compound  space group  case  measured  theory  remark  result
orthorhombic Sb₂O₅  Fdd2  +1% biaxial strain in the (001) plane  Sb2O5 (phase not stated): band gap 3.0 eV (anodic passive film on the metal)  HSE06  -  calculated band gap 2.6 eV
trigonal Pt₂Zr₃HfN₂  P3m1  -  -  MACE-MPA-0 (machine-learned potential)  -  lowest optical phonon at the zone centre (negative if imaginary) 49.61 cm⁻¹
WMo2  Cmme  -  -  PET-OMat-S (machine-learned potential)  -  formation energy 0.0 eV/atom
orthorhombic Cs₂SI₃ClBr₂  Fmm2  -  -  HSE06  -  calculated band gap 1.6 eV
trigonal GaZnAu₂Mg  P3m1  -  -  PET-MAD-S 1.6 (machine-learned potential)  -  formation energy -0.3 eV/atom
rhombohedral CNH₆F  R3m  +0.5% biaxial strain in the (0001) plane  -  DD-r²SCANH  -  calculated smallest direct gap 11.78 eV
monoclinic AlNaSe₂S  Cm  -  -  HSE06  -  calculated smallest direct gap 1.256 eV
orthorhombic SnMnBaSb  Cmcm  -  -  r2SCAN  -  density 5.951 g/cm³; mean distance to the nearest neighbour 2.988 Å; lattice constant a 5.016 Å; lattice constant b 18.68 Å; lattice constant c 5.154 Å; mean distance from the Mn site to its 5 nearest neighbours 2.798 Å
monoclinic Sc₂Y₂Se₃S  Pm  -3% biaxial strain in the (001) plane  -  LDA  -  density of states within about 0.2 eV of the Fermi level 0.298 states/eV per atom; energy relative to the unstrained cell 18.34 meV/atom; mean in-plane stress, positive in tension -4.934 GPa
cubic GaCoFeV  F4̄3m  -  -  TASK  doubtful  calculated band gap 0.0 eV
trigonal MnCo₄Fe  P3m1  -  -  SevenNet-l3i5 (machine-learned potential)  -  formation energy 0.1 eV/atom
Na2HgSiS4  I-42m  -  -  PBEsol  -  elastic constant C44 -0.07 GPa
BeCu2Br2Cl2  Fmm2  -  -  LDA  -  hole mass (harmonic mean over directions) 1.300 m_e
AlPd3  Pm-3m  -  -  r2SCAN  -  formation energy -0.6 eV/atom
orthorhombic Hf₃B₄  Immm  -  -  PET-OMAD-S (machine-learned potential)  without LO-TO splitting  highest zone-center phonon 696 cm-1
rhombohedral Sn₂SiGe₂  R3m  at 2 GPa  -  HISS  -  density of states within about 0.2 eV of the Fermi level 0.032 states/eV per atom